According to MACE-MPA-0 (machine-learned potential), rhombohedral Ga4B3As7 in R3 has a volume per atom of 19.0 A^3/atom.

At the DFT (PBEsol) level, rhombohedral Be2Cd3Se4Te in R3m shows a volume per atom of 24.6 A^3/atom.

According to r2SCAN meta-GGA, tetragonal PtW8 in I4/mmm has a volume per atom of 16.0 A^3/atom.

At the HSE06+D3(BJ) level, tetragonal PuOI in P4/nmm shows a largest atomic spin magnetic moment of 4.413 μB.

At the rev-vdW-DF2 level, monoclinic TaSnVS6 in Cm shows an average DOS within approximately ±0.2 eV of the Fermi level of 0.405 states/eV per atom, a degree of spin polarisation around EF of 27.93 % and a largest atomic spin magnetic moment of 0.901 μB.

According to rVV10, monoclinic CuNi2Te6 in C2/m has an elastic Debye temperature θD of 193.4 K.

According to HSE06+D3, hexagonal ordered Ga0.5Al0.5Se in P-6m2 (biaxially strained by -2% in the (0001) plane) has an energy at which optical absorption first reaches 10 per micrometre of 3.603 eV, a reflectance (589 nm) of 20.52 %, a RI at 589 nm of 2.657, an imaginary refractive index (589 nm) of 0.000, a RI at 193 nm of 2.511 and an imaginary refractive index (193 nm) of 2.225.

According to PBEsol0, RbZnCdBO3Cl2 in R3 (at 0.5 GPa) has a calculated lowest direct band-gap energy E_dir of 6.024 eV.